DFT results

We ran HSE06 on r2SCAN geometries on an O atom (bonded to 3 In; 3.98 Å from the defect) at interstitial H (charge +1; as a hydroxyl; nearest metals Ga at 2.3 Å, Ga at 2.7 Å, In at 2.8 Å, Zn at 2.9 Å and In at 3.0 Å) in InGaZnO4 (amorphous, quench rate = 3 K/ps) (remark: such values missed their lab check; a learned potential made the glass; includes a lasting rearrangement of the glass) and found that its C_Q (e²qQ/h) of ¹⁷O is 4.92 MHz.
We ran r2SCAN+rVV10 on the reaction Si-N + HBr → Si-Br + H-N of one molecule with one Si-N bond in hydrogenated amorphous silicon carbonitride (a-SiCN:H, 39 at.% H, Si36N22C28H54 cell) (attack at Si 4-fold coordinated by N, leaving N 3-fold coordinated by Si at 112° and 127° to the reacting bond, one 1.79 Å bond chosen for low product energy) (remark: the glass is a bond-switching model) and found that its change in zero-point energy on forming the prereaction complex from the gas-phase molecule and the empty glass is 0.03 eV, its zero-point vibrational energy (ZPVE) correction to the saddle-point energy relative to the free molecule and the gas-free glass is -0.02 eV and its ZPVE contribution to the reaction energy ΔEr (w.r.t. the gas-phase reactant and guest-free glass) is 0.17 eV.